Relaxed structures from a DFT study of the reaction O-GaEt(OH)* + H2O → O-Ga(OH)2* + C2H6 (co-reactant's ligand exchange; following O-H* + GaEt3 → O-GaEt2* + C2H6 and then O-GaEt2* + H2O → O-GaEt(OH)* + C2H6; the grafted Ga is bonded to one O and one OH of the surface) on α-cristobalite SiO2(101) with 4.9 single silanols per nm²

They can include metastable forms, forms that only their symmetry keeps from distorting, and reference structures, such as a clean host or a free molecule. Many lattices were held, and may come from another functional. Learned potentials proposed many of the starting structures, and made any amorphous part.

A slab (1 Ga, 17 H, 66 O and 32 Si atoms), relaxed in r2SCAN+rVV10 with the first 40 atoms held:
116
Lattice="12.8567 0 0 -2.0524 12.6918 0 0 0 25" pbc="T T F"
H 7.08 2.814 6
H 3.353 5.987 6
H -0.375 9.16 6
H 8.755 12.333 6
H 1.73 0.184 6.474
H 10.859 3.357 6.474
H 7.132 6.53 6.474
H 3.405 9.703 6.474
O 5.86 1.102 7.332
O 2.133 4.275 7.332
O 11.262 7.448 7.332
O 7.535 10.621 7.332
Si 6.589 2.542 7.355
Si 2.862 5.715 7.355
Si -0.866 8.888 7.355
Si 8.264 12.061 7.355
Si 2.254 0.294 7.843
O 9.266 0.518 7.774
Si 11.383 3.467 7.843
O 5.539 3.691 7.774
Si 7.656 6.64 7.843
O 1.812 6.864 7.774
Si 3.929 9.813 7.843
O 10.942 10.037 7.774
O 0 2.816 7.898
O 9.129 5.989 7.898
O 5.402 9.162 7.898
O 1.675 12.335 7.898
Si 5.232 0.017 8.345
O 2.383 1.84 8.29
Si 1.505 3.19 8.345
O 11.512 5.013 8.29
Si 10.634 6.363 8.345
O 7.785 8.186 8.29
Si 6.907 9.536 8.345
O 4.058 11.358 8.29
O 7.806 2.577 8.414
O 4.078 5.75 8.414
O 0.351 8.923 8.414
O 9.48 12.096 8.414
Si 1.645 8.063 8.847
Si 10.779 11.238 8.849
Si 9.108 1.72 8.853
O 10.409 2.674 8.867
Si 5.378 4.897 8.863
O 6.685 5.846 8.864
O 2.954 9.014 8.869
O -0.774 12.193 8.866
O 5.247 0.659 9.829
O 1.545 3.82 9.83
O 10.651 7.004 9.824
O 6.971 10.145 9.836
O 1.395 7.459 10.322
O 10.561 10.657 10.336
O 8.925 1.148 10.359
O 5.184 4.391 10.388
O 0.081 2.144 11.223
O 9.223 5.314 11.234
O 5.519 8.447 11.238
O 1.742 11.653 11.19
Si 4.561 0.381 11.263
Si 0.878 3.556 11.271
Si 9.992 6.742 11.269
Si 6.317 9.854 11.275
O -0.143 4.762 11.605
O 8.967 7.937 11.625
O 5.282 11.072 11.57
O 3.579 1.59 11.662
Si 1.9 7.661 11.842
Si 9.412 1.352 11.892
Si 5.641 4.57 11.937
Si 11.075 10.852 11.86
O 3.37 7.018 12.016
O -0.319 10.202 12.039
O 7.122 3.965 12.15
O 10.882 0.751 12.151
O 2.062 9.223 12.205
O -1.644 12.416 12.238
O 9.474 2.907 12.305
Si 1.218 10.604 12.332
O 5.752 0.354 12.379
Si 12.443 1.104 12.372
O 2.018 3.552 12.416
Si 8.673 4.31 12.39
O 5.723 6.116 12.426
O 11.159 6.751 12.386
Si 4.869 7.49 12.381
O 7.436 9.883 12.437
Si -0.385 5.884 12.749
Si 5.051 12.23 12.653
O 8.359 0.521 12.823
Si 3.35 2.717 12.816
O 0.882 6.89 12.836
Si 8.795 9.054 12.796
O 10.024 10.101 12.824
O 4.615 3.727 12.855
O 4.961 8.37 13.75
O -0.17 1.783 13.833
O 8.886 5.012 13.844
O 1.454 11.263 13.765
O 4.709 11.429 14.093
H 0.733 1.715 14.18
H 9.798 5.053 14.168
O -0.729 5.163 14.168
H 5.104 10.537 14.173
O 3.02 2.062 14.252
H -0.376 4.276 14.309
H 8.443 7.438 14.296
O 8.688 8.369 14.252
H 4.246 8.453 14.404
H 3.649 1.47 14.721
Ga 2.842 11.342 14.907
O 4.702 0.292 15.627
O 3.305 9.746 15.639
H 2.587 9.331 16.125
H 5.384 0.568 16.245

A slab (1 Ga, 17 H, 66 O and 32 Si atoms), relaxed in r2SCAN+rVV10 with the first 40 atoms held:
116
Lattice="12.8567 0 0 -2.0524 12.6918 0 0 0 25" pbc="T T F"
H 7.08 2.814 6
H 3.353 5.987 6
H -0.375 9.16 6
H 8.755 12.333 6
H 1.73 0.184 6.474
H 10.859 3.357 6.474
H 7.132 6.53 6.474
H 3.405 9.703 6.474
O 5.86 1.102 7.332
O 2.133 4.275 7.332
O 11.262 7.448 7.332
O 7.535 10.621 7.332
Si 6.589 2.542 7.355
Si 2.862 5.715 7.355
Si -0.866 8.888 7.355
Si 8.264 12.061 7.355
Si 2.254 0.294 7.843
O 9.266 0.518 7.774
Si 11.383 3.467 7.843
O 5.539 3.691 7.774
Si 7.656 6.64 7.843
O 1.812 6.864 7.774
Si 3.929 9.813 7.843
O 10.942 10.037 7.774
O 0 2.816 7.898
O 9.129 5.989 7.898
O 5.402 9.162 7.898
O 1.675 12.335 7.898
Si 5.232 0.017 8.345
O 2.383 1.84 8.29
Si 1.505 3.19 8.345
O 11.512 5.013 8.29
Si 10.634 6.363 8.345
O 7.785 8.186 8.29
Si 6.907 9.536 8.345
O 4.058 11.358 8.29
O 7.806 2.577 8.414
O 4.078 5.75 8.414
O 0.351 8.923 8.414
O 9.48 12.096 8.414
Si 9.106 1.721 8.848
Si 5.38 4.894 8.848
O 10.41 2.673 8.868
O 6.68 5.852 8.866
Si 1.649 8.062 8.853
O 2.954 9.018 8.867
Si 10.781 11.237 8.855
O -0.775 12.195 8.867
O 5.219 0.678 9.82
O 1.553 3.817 9.831
O 10.678 7.013 9.818
O 6.902 10.177 9.831
O 8.907 1.147 10.347
O 5.212 4.304 10.342
O 1.449 7.451 10.334
O 10.582 10.663 10.352
O 0.152 2.111 11.245
O 9.26 5.31 11.211
O 1.815 11.633 11.226
Si 4.599 0.379 11.281
Si 0.911 3.542 11.28
Si 10.028 6.737 11.262
O 5.519 8.493 11.291
Si 6.3 9.909 11.302
O -0.133 4.725 11.622
O 8.994 7.922 11.618
O 3.565 1.545 11.72
O 5.267 11.089 11.711
Si 9.453 1.352 11.857
Si 5.729 4.514 11.862
Si 1.963 7.638 11.86
Si -1.738 10.818 11.876
O 10.914 0.704 12.04
O 3.438 7 12.049
O -0.263 10.197 12.035
O 7.198 3.889 12.095
O 5.851 6.074 12.248
O 2.11 9.197 12.228
O 5.82 0.45 12.343
O 9.591 2.909 12.256
O -1.627 12.378 12.299
Si 12.453 1.065 12.356
O 2.074 3.574 12.408
Si 8.74 4.28 12.354
O 11.196 6.748 12.381
Si 4.961 7.415 12.369
O 7.497 9.945 12.383
Si 1.278 10.585 12.364
Si 5.08 12.306 12.744
O 8.415 0.583 12.838
Si 3.412 2.744 12.792
O 4.681 3.742 12.819
Si -0.353 5.869 12.75
O 0.932 6.847 12.827
Si 8.794 9.055 12.761
O 10.088 10.021 12.838
O -0.247 1.764 13.825
O 8.944 4.972 13.816
O 1.518 11.241 13.794
O 5.053 8.034 13.872
H 9.849 4.946 14.163
O -0.719 5.156 14.17
H 5.936 8.201 14.231
O 8.428 8.356 14.182
O 4.796 11.662 14.241
H 0.513 1.476 14.342
O 3.232 2.095 14.283
H -0.383 4.262 14.306
H 8.762 7.465 14.341
H 3.348 2.71 15.014
H 4.808 12.314 14.968
H 3.729 8.926 15.083
Ga 2.811 11.049 15.056
H 4.433 0.539 15.568
O 3.222 9.46 15.712
O 2.94 12.573 16.003
